Ba4HfO12Ti3 (space group I4mm), 2p core orbital of titanium, reference: titanium, in space group 194
functional: r²SCAN
E_B measured from E_VBM: 455.50 eV
chemical shift of the core level: 1.70 eV
initial-state core-level shift: -0.03 eV
final-state contribution to the core-level shift: 1.73 eV

Fe2RbTe3 (space group Cmcm), 2p3/2 core orbital of iron
functional: HSE
E_B measured from E_VBM: 706.11 eV

SnGe3Te4 (space group R3m), Ge 3d core level, reference: germanium, in space group 227
functional: r²SCAN
E_B measured from E_VBM: 30.17 eV
chemical shift of the core level: 0.81 eV
initial-state core-level shift: 0.92 eV
final-state contribution to the core-level shift: -0.11 eV

O4WZn (space group P2/c), 1s core orbital of oxygen
functional: HSE
E_B measured from E_VBM: 526.74 eV

GaIn3Sb4 (space group P-43m), 2p core orbital of gallium, reference: gallium, in space group 64
functional: r²SCAN
E_B measured from E_VBM: 1116.81 eV
chemical shift of the core level: 0.41 eV
initial-state core-level shift: 0.02 eV
final-state contribution to the core-level shift: 0.38 eV

GaAl3As4 (space group P-43m), Ga 2p core level, reference: gallium, in space group 64
functional: r²SCAN
E_B measured from E_VBM: 1116.42 eV
chemical shift of the core level: 0.02 eV
initial-state core-level shift: -0.64 eV
final-state contribution to the core-level shift: 0.65 eV

hexagonal perovskite Ba5O15Ta4, 3d5/2 core orbital of barium
functional: HSE
E_B measured from E_VBM: 772.87 eV

zircon-type HfO4Si, 1s core orbital of oxygen
functional: HSE
E_B measured from E_VBM: 527.12 eV

HfO4Ti (space group P-1), 1s core orbital of oxygen, reference: IrO2, in space group 136
functional: r²SCAN
E_B measured from E_VBM: 527.74 eV
chemical shift of the core level: -2.26 eV
initial-state core-level shift: -3.62 eV
final-state contribution to the core-level shift: 1.35 eV

Cu2Ga2S3Se (space group C2), 2p core orbital of gallium, reference: gallium, in space group 64
functional: r²SCAN
E_B measured from E_VBM: 1117.56 eV
chemical shift of the core level: 1.16 eV
initial-state core-level shift: 0.32 eV
final-state contribution to the core-level shift: 0.84 eV

O6ScY3 (space group Ia-3), 1s core orbital of oxygen
functional: HSE
E_B measured from E_VBM: 526.01 eV

Y2MoO6 (space group C2/c), Y 3d5/2 core level
functional: HSE
E_B measured from E_VBM: 153.68 eV

Ba3IrMgO9Ru (space group P-3m1), 3d core orbital of barium, reference: barium, in space group 229
functional: r²SCAN
E_B measured from E_VBM: 779.05 eV
chemical shift of the core level: -1.45 eV
initial-state core-level shift: -2.91 eV
final-state contribution to the core-level shift: 1.46 eV

BaFe2(PO4)2 (space group P1), O 1s core level, reference: IrO2, in space group 136
functional: r²SCAN
E_B measured from E_VBM: 531.84 eV
chemical shift of the core level: 1.84 eV
initial-state core-level shift: -0.52 eV
final-state contribution to the core-level shift: 2.35 eV

Al3GaN4 (space group Pm), 2p3/2 core orbital of aluminum
functional: HSE
E_B measured from E_VBM: 70.90 eV

stibioclaudetite (AsO3Sb), 1s core orbital of oxygen, reference: IrO2, in space group 136
functional: r²SCAN
E_B measured from E_VBM: 529.00 eV
chemical shift of the core level: -1.00 eV
initial-state core-level shift: -2.45 eV
final-state contribution to the core-level shift: 1.44 eV

CuO (space group P42/mmc), 1s core orbital of oxygen, reference: IrO2, in space group 136
functional: r²SCAN
E_B measured from E_VBM: 529.46 eV
chemical shift of the core level: -0.54 eV
initial-state core-level shift: -1.03 eV
final-state contribution to the core-level shift: 0.49 eV

zinc-blende AsGa, 2p3/2 core orbital of gallium
functional: HSE
E_B measured from E_VBM: 1113.72 eV

Se3Zr (space group P21/m), 3d5/2 core orbital of selenium
functional: HSE
E_B measured from E_VBM: 52.98 eV

O6SnTa2 (space group C2/c), 4f7/2 core orbital of tantalum
functional: HSE
E_B measured from E_VBM: 24.38 eV

BeF6HoK (space group P21/m), 2p core orbital of potassium, reference: potassium, in space group 229
functional: r²SCAN
E_B measured from E_VBM: 289.65 eV
chemical shift of the core level: -4.95 eV
initial-state core-level shift: -7.15 eV
final-state contribution to the core-level shift: 2.19 eV

Cs2I6O18Zr (space group R-3), 3d5/2 core orbital of cesium
functional: HSE
E_B measured from E_VBM: 717.32 eV

Ba5Mn4O21Y8 (space group I4/m), 1s core orbital of oxygen
functional: HSE
E_B measured from E_VBM: 527.84 eV

Mg2O3Zn (space group P-3m1), 2p3/2 core orbital of magnesium
functional: HSE
E_B measured from E_VBM: 47.00 eV